First-principles data

Within HSE06, the Ga_Si-Fe_i associate in diamond cubic Si (charge +1, spin 2, about Cs symmetry, nucleus: Si with 4 Si at 2.35 to 2.36 Å, 4.8 Å from the atom with the most spin, mean of 2 alike) is found to have a spin-up minus spin-down electron count in the atom's Voronoi cell of 0.031 electrons, a PAW-sphere s spin population of the atom of 0.002 electrons, a spin-up minus spin-down p occupation in the atom's PAW sphere of 0.014 electrons and an atomic d spin population ρd (PAW sphere) of 0.001 electrons. The Cl_C-V_Si associate in 4H-CSi (4H polytype, charge +2, spin 3/2, on the hexagonal site of Si and the quasi-cubic site of C, about Cs symmetry, nucleus: Si with 4 C at 1.84 to 1.90 Å, 1.84 Å from the atom with the most spin) was studied in r²SCAN on HSE06 geometries (remark: a state with opposed spins is lower; the ground state is unsure), where its spin-up minus spin-down electron count in the atom's Voronoi cell equals 0.008 electrons. The Ti_Hf-V_O associate in monoclinic HfO2 (charge -2, spin 1, on the O site with 4 Hf at a mean 2.20 Å, about C1 symmetry, nucleus: Hf with 7 O at 2.07 to 2.26 Å, 3.39 Å from the atom with the most spin) was studied in HSE06, where its spin-up minus spin-down electron count in the atom's Voronoi cell equals 0.010 electrons and its atomic d spin population ρd (PAW sphere) equals 0.009 electrons.